Computed values

At the LDA level, NbReB4 in P-6m2, No. 187 shows a unit-cell parameter a of 2.995 Å, a length of lattice vector c of 14.04 Å, a crystal density of 9.812 g cm⁻³ and an average nearest-neighbor distance ⟨dNN⟩ of 1.918 Å.
At the WC level, SiO2 in Ama2 shows a me* of 0.55 m_0. In the lab, SiO2 (amorphous) shows an electron mass of 0.5 m_e (film, tunnelling effective mass, thermally grown thin oxide, Fowler-Nordheim tunnelling).